DFT results

When CsLiSe (cesium lithium selenide) (P4/nmm, #129) is calculated with r²SCAN, the maximum zone-centre phonon frequency ω_max of the modelled cell is 347.5 cm-1.

We ran r²SCAN on K₃NaC₄N₄ (Fmm2, #42) and found that its maximum zone-centre phonon frequency ω_max of the modelled cell is 2154 cm-1.

When Cs3H2I (P-3m1) is calculated with r²SCAN, the maximum zone-centre phonon frequency ω_max of the modelled cell is 619.2 cm-1.

When Na₂ClI (I4̄2d, #122) is calculated with r²SCAN, the maximum zone-centre phonon frequency ω_max of the modelled cell is 206.0 cm-1.

We ran r²SCAN on α-lithium gallate (R3̄m, #166) and found that its maximum zone-centre phonon frequency ω_max of the modelled cell is 592.6 cm-1.

When SiGe₃O₈ (P2, #3) is calculated with PBEsol, the maximum zone-centre phonon frequency ω_max of the modelled cell is 812.8 cm-1 and the enthalpy of mixing ΔH_mix from the Pbcn end members GeO₂ and SiO₂ is 11.44 meV atom⁻¹.

When CuAu2BiSe4 (I-42m) is calculated with SevenNet-0 (machine-learned potential), the maximum zone-centre phonon frequency ω_max of the modelled cell is 163.9 cm-1.

When Sc₂SiGeSe₆ (R3, #146) is calculated with LDA, the maximum zone-centre phonon frequency ω_max of the modelled cell is 456.4 cm-1 and the enthalpy of mixing ΔH_mix from the R3̄ end members ScSiSe₃ and ScGeSe₃ is 0.371 meV atom⁻¹.

When BeZn₂SeS₂ (P3m1, #156) is calculated with PET-OMat-S (machine-learned potential), the maximum zone-centre phonon frequency ω_max of the modelled cell is 525.3 cm-1.

When Pb₄Sn₂SeSTe₄ (C2, #5) is calculated with PET-OMAD-S (machine-learned potential), the maximum zone-centre phonon frequency ω_max of the modelled cell is 148.4 cm-1.

We ran PET-OMat-S (machine-learned potential) on HfZrMo4 (F-43m) and found that its maximum zone-centre phonon frequency ω_max of the modelled cell is 331.3 cm-1.

When SrPdMnSiGe (C2, #5) is calculated with PET-OMat-S (machine-learned potential), the maximum zone-centre phonon frequency ω_max of the modelled cell is 350.9 cm-1 and the enthalpy of mixing ΔH_mix from the I4̄m2 end members SrPdMnGe₂ and SrPdMnSi₂ is 1.165 meV atom⁻¹.

We ran PET-MAD-S 1.6+D3(BJ) (machine-learned potential) on Au₂S₂IBr (P1, #1) and found that its maximum zone-centre phonon frequency ω_max of the modelled cell is 411.0 cm-1 and its enthalpy of mixing ΔH_mix from the P1̄ end members AuSBr and AuSI is -2.738 meV atom⁻¹.

We ran PET-MAD-S 1.6 (machine-learned potential) on Zn₂P (zinc phosphide) (C2/m, #12) and found that its maximum zone-centre phonon frequency ω_max of the modelled cell is 425.2 cm-1.

We ran MACE-MPA-0 (machine-learned potential) on Hf₂PbAs₃ (hafnium lead arsenide) (P4̄m2, #115) and found that its maximum zone-centre phonon frequency ω_max of the modelled cell is 222.9 cm-1.

When Y₂TeSe₃ (P4̄m2, #115) is calculated with PET-MAD-S 1.6 (machine-learned potential), the maximum zone-centre phonon frequency ω_max of the modelled cell is 192.9 cm-1 and the enthalpy of mixing ΔH_mix from the P4/nmm end members YTe₂ and YSe₂ is 7.619 meV atom⁻¹.

We ran HSE06 on CdZnAl₂In₂O₈ (Cm, #8) and found that its maximum zone-centre phonon frequency ω_max of the modelled cell is 737.9 cm-1 and its enthalpy of mixing ΔH_mix from the R3m end members CdZnIn₄O₈ and CdZnAl₄O₈ is 77.56 meV atom⁻¹.

We ran PET-MAD-S 1.6 (machine-learned potential) on AuCaSb (gold calcium antimonide) (F4̄3m, #216) and found that its maximum zone-centre phonon frequency ω_max of the modelled cell is 213.6 cm-1.

When WMoS₄ (tungsten molybdenum sulfide) (Cm, #8) is calculated with r²SCAN+D3(BJ), the maximum zone-centre phonon frequency ω_max of the modelled cell is 459.7 cm-1.

We ran HSE06 on CuAu-ordered InCuTe2 (P-4m2) and found that its maximum zone-centre phonon frequency ω_max of the modelled cell is 181.1 cm-1.

We ran MACE-MPA-0 (machine-learned potential) on Ba₂CoAgC (barium cobalt silver carbide) (P4/mmm, #123) and found that its maximum zone-centre phonon frequency ω_max of the modelled cell is 768.2 cm-1.

We ran vdW-DF-C09 on HfZr₂Se₆ (hafnium zirconium selenide) (P3̄1m, #162) and found that its maximum zone-centre phonon frequency ω_max of the modelled cell is 241.6 cm-1.

We ran PET-OMAD-S+D3(BJ) (machine-learned potential) on Bi₂Se₂Te (Cm, #8) and found that its maximum zone-centre phonon frequency ω_max of the modelled cell is 164.8 cm-1.

When Ca₆HfSe₈ (calcium hafnium selenide) (Fm3̄m, #225) is calculated with PBEsol, the maximum zone-centre phonon frequency ω_max of the modelled cell is 262.2 cm-1, the Voigt-Reuss-Hill Poisson ratio ν_VRH is 0.230, the polycrystalline longitudinal sound velocity is 4.409 km/s, the polycrystalline transverse sound velocity is 2.612 km/s and the Debye temperature from elastic constants is 289.7 K.